Computed values

formula & space group & functional & remark & energy of mixing ΔE$_{mix}$ (reference states: HfInN$_{2}$ and ZrInN$_{2}$, both in space group P4/nmm) [meV atom⁻¹] \\
\hline
HfZr$_{3}$In$_{4}$N$_{8}$ & I4mm, #107 & HSE & doubtful: it includes the strain energy of another functional's geometry & -1.372 \\